DFT results

ordered W0.25Mo0.75 (Cmmm), ε_[010] = -4.5%, uniaxial by r²SCAN (remark: doubtful) → energy relative to the unstrained cell 31.46 meV/atom
cuprite-type silver oxide, (001) plane strained biaxially by -1.5% by SCAN → energy relative to the unstrained cell 1.210 meV/atom, mean in-plane stress, positive in tension -0.548 GPa
SnGeSi4N8 (Pm), ε_[001] = -1.5%, uniaxial by PBEsol → energy relative to the unstrained cell 1.803 meV/atom, uniaxial stress, positive in tension -3.044 GPa
Mg4Zn3O7 (R-3m), +2.25% uniaxial strain along [0001] by rigid-ion Morse (force field) → energy relative to the unstrained cell 4.122 meV/atom, uniaxial stress, positive in tension 6.362 GPa
BN (Fmm2), -1.2% uniaxial strain along [100] by GFN1-xTB (tight binding) → energy relative to the unstrained cell 3.259 meV/atom, uniaxial stress, positive in tension -9.434 GPa
RbKRhF6 (F-43m), -0.75% uniaxial strain along [001] by SevenNet-l3i5 (machine-learned potential) → energy relative to the unstrained cell 0.054 meV/atom, uniaxial stress, positive in tension -0.127 GPa
TiCu (P-6m2), (0001) plane strained biaxially by -1.6% by LDA (remark: doubtful) → energy relative to the unstrained cell 4.896 meV/atom, mean in-plane stress, positive in tension -4.408 GPa
MoW3S2Se6, sheet, +1.5% biaxial strain in its plane by PET-OMat-S (machine-learned potential) → energy relative to the unstrained cell 6.011 meV/atom, mean in-plane stress, positive in tension 2.010 N/m
BaPbSr2Hf4O12 (I4/mmm), (001) plane strained biaxially by +0.5% by PBE → energy relative to the unstrained cell 0.695 meV/atom, mean in-plane stress, positive in tension 1.774 GPa
Mo2S3Se (P3m1), +2.4% shear strain between [11-20] and [0001] by PET-OMAD-S+D3(BJ) (machine-learned potential) → energy relative to the unstrained cell 0.742 meV/atom, shear stress 0.574 GPa
Mg6S4TeSe (P3), (0001)-plane biaxial strain: -3.6%, cell clamped out of plane by PBEsol → energy relative to the unstrained cell 25.72 meV/atom, mean in-plane stress, positive in tension -4.960 GPa
ordered In0.5Al0.5Sb (P3m1), [11-20]–[0001] shear strain: +3.6% by PET-OMat-S (machine-learned potential) → energy relative to the unstrained cell 2.444 meV/atom, shear stress 0.650 GPa
indium monosulfide (I4/mcm), ε = +2.25% along [110], all other strain components zero by PET-OMat-S (machine-learned potential) → energy relative to the unstrained cell 1.307 meV/atom, uniaxial stress, positive in tension 0.690 GPa
MoSSe (P-6m2), -2.4% uniaxial strain along [1-100], other dimensions held by CHGNet 0.3.0+D3(BJ) (machine-learned potential) → energy relative to the unstrained cell 6.337 meV/atom, uniaxial stress, positive in tension -4.896 GPa
titanium orthosilicate (Pmma), (001) plane strained biaxially by +1.5% by PBE → energy relative to the unstrained cell 2.511 meV/atom, mean in-plane stress, positive in tension 1.306 GPa
YSc2InN4 (I-4m2), ε_[110] = -2%, uniaxial by PBEsol → energy relative to the unstrained cell 5.134 meV/atom, uniaxial stress, positive in tension -6.555 GPa